At the r2SCAN+rVV10 on rescaled rev-vdW-DF2 geometries level, one P atom filling a monovacancy 2.1 Å beneath the Mo(110) surface (remark: the same calculation in rev-vdW-DF2 missed its lab check on pure metals) shows a substitution energy E_sub with PH₃ gas minus 3/2 H₂ as the P reservoir and solid Mo as the Mo reservoir of 0.09 eV and a segregation energy relative to the equivalent site 4.4 Å below the surface (negative if this site is favored) of 0.10 eV.

According to PW6B95-D3(BJ)//ωB97X-D3(BJ), the post-reaction complex of the ligand exchange MoOCl₄ + AlH(CH₃)₂ → MoH(O)Cl₃ + Al(CH₃)₂Cl in the gas phase (singlet) (remark: not checked against measurements) has a relative enthalpy at 298 K (vs. separated reactants) of -186.7 kJ/mol.

At the PBEsol level, Lu-substituted AlN in the layered hexagonal phase, kept flat, with Lu at 33.3% cation-site occupancy (stress-free, one quasi-random Al32Lu16N48 cell) (remark: not checked against measurements) shows a total energy difference with respect to the wurtzite phase of 130.6 meV per formula unit.

At the LC-ωPBE-D3(BJ)/SMD//B3LYP-D4 level, the aqueous reaction of H₃PO₄ with BF₂-OSi(OH)₃ (a model cluster for borosilicate glass) that breaks the B–O bond (3 further explicit waters, etchant at 1 mol/L, associative path) (remark: this method missed its lab check; rough, as its top isn't a saddle) shows an overall free-energy barrier ΔG‡ (25 °C, largest climb from the reactants or any earlier minimum) of 80.1 kJ/mol and a log10 of the pseudo-first-order Eyring rate constant per bond in s⁻¹ at 25 °C and 1 mol/L etchant of -1.2.

At the PBEsol on HSE06 geometries level, Va_P in ZB indium monophosphide (charge +2, spin 1/2, about C3v symmetry, nucleus: In with 3 P at 2.51 Å, 4.64 Å from the atom with the most spin) (remark: this charge is never the stable one) shows a ∫(ρ↑ − ρ↓) dV over the atom's Voronoi cell of 0.132 electrons.

According to LAK on r2SCAN geometries, an O atom (bonded to 2 In and 1 Zn; 3.66 Å from the defect) at an O vacancy (charge +2; the missing O was bonded to 1 In, 1 Ga and 2 Zn; nearest metals Zn at 2.0 Å, Ga at 2.1 Å, In at 2.3 Å, Zn at 2.8 Å and Zn at 3.0 Å) in non-crystalline In–Ga–Zn oxide with [In]:[Ga]:[Zn] = 5:1:6 (remark: such values missed their lab check; a learned potential made the glass) has a ¹⁷O QCC (C_Q) of 4.91 MHz.

According to PBE0-D3(BJ)//ωB97X-D3(BJ), the gas-phase ion-pair formation e⁻ + CuCp(C2Me2) → Cu(C2Me2)⁺ + Cp⁻ + e⁻ (C2Me2: 2-butyne) (remark: not checked against measurements) has a thermochemical threshold at 0 K of 7.43 eV.

At the DD-RSH-CAM level, F_O in wurtzite zinc monoxide shows a d_min(F–Zn), q = +1 of 2.14 Å and a displacement of F from the lattice site in charge state +1 of 0.01 Å.

At the r2SCAN+rVV10 level, the reaction Al* + 3 F* + 2 HNMe2(g) → Al vacancy + AlF(NMe2)2(g) + 2 HF(g) at a top Al atom (originally bonded to 5 F) on amorphous AlF₃ (a-AlF₃) (1.39 nm² cell) (remark: this method missed its lab check on which materials etch; one site of one small amorphous model) shows an overall reaction energy per atom removed of 6.40 eV.

At the r2SCAN level, Mn at the Σ9 (221)[1-10] symmetric tilt grain boundary in fcc Ir (1.13 solute atoms per nm²) (remark: this method missed its lab check) shows a segregation energy at the most favorable segregation site, referenced to the lowest-energy bulk Ir site (negative means segregation is favorable) of -0.15 eV.

According to r2SCAN+rVV10 with HSE06 band edges, In on Cd's site in wurtzite CdSe (P63mc) (in the growth that favours it most, with chemical potentials relative to the elements of 0 eV for In and -0.14 eV for Cd) (remark: not checked against measurements) has an E_form at the VBM (q = +1) of -1.25 eV and a formation energy with the Fermi level at midgap of -0.46 eV.

At the HSE06 on r2SCAN+rVV10 geometries level, tetragonal (P42/nmc) ZrO2 with In on 6.25% of the cation sites and compensating vacancies on 1.56% of the O sites (clamped to the polar phase's (111) plane at +2% biaxial strain, in its own lowest orientation, one quasi-random Zr30In2O63 cell) (remark: not checked against measurements; the tetragonal cell is distorted, and is tetragonal only on average) shows a calculated electronic band gap (counting any defect levels) of 5.09 eV.

According to r2SCAN, tetragonal P42/nmc HfO₂ with Y substituting 6.25% of the cation sites and charge-compensating vacancies on 1.56% of the O sites (clamped to the polar phase's (111) plane at -3% biaxial strain, in its own lowest orientation, one quasi-random Hf30Y2O63 cell) (remark: the same calculation in r2SCAN+rVV10 missed its lab check; the tetragonal cell is distorted, and is tetragonal only on average) has a one third of the trace of the static dielectric tensor at fixed strain of 21.5, a static ε^S_33 in the film frame, fourfold axis at ~55° to the film normal of 20.2, a smallest principal value of ε_r^S (static) of 16.3, an intermediate principal static κ at fixed strain of 22.6 and a largest eigenvalue of the static dielectric tensor at fixed strain of 25.8.

According to r2SCAN+rVV10, antipolar orthorhombic (Pbca) Hf0.5Zr0.5O2 with Ca on 6.25% of the cation sites and compensating vacancies on 3.12% of the O sites (stress-free, one quasi-random Hf15Zr15Ca2O62 cell) (remark: not checked against measurements) has a smallest of the three pseudocubic lattice parameters of 5.012 Å, a second-longest pseudocubic lattice parameter of 5.104 Å and a longest cell edge in the pseudocubic setting of 5.256 Å.

According to r2SCAN, a Zn atom (with a share of the trapped electrons; neighbours O at 1.95, 2.00 and 2.14 Å; nearest metal Zn at 2.48 Å; 3.54 Å from the defect) at interstitial H (charge -1; as a hydroxyl; nearest metals Zn at 2.3 Å, In at 2.4 Å, Zn at 2.4 Å, Zn at 2.5 Å and Zn at 2.8 Å) in amorphous InGaZnO4 (remark: not checked against measurements; a learned potential made the glass; it may ionize in a larger cell; metals trap two of the electrons, and in HSE06 such forms are almost never as stable as charge +1; includes a lasting rearrangement of the glass; without the cell's charged background, about 0.2 eV higher per unit of positive charge; with the core hole its sign may differ) has a Zn 1s XPS binding energy shift (initial-state approximation) referenced to the mean of all Zn sites in the defect-free film of 0.38 eV and an initial-state contribution to the Zn 1s binding energy shift, referenced to the same atom with no defect present of 0.43 eV.

At the r2SCAN level, an unsupported 0.68-nm-thick nanosheet with (110) faces, made of moly disilicide (I4/mmm) (3 atomic layers, with 5.6 Cl atoms/nm² adsorbed in an ordered layer on the top face) shows a vertical distance of chlorine above the slab's uppermost atom of 2.37 Å and a shortest Cl(ads)–Mo interatomic distance of 2.37 Å.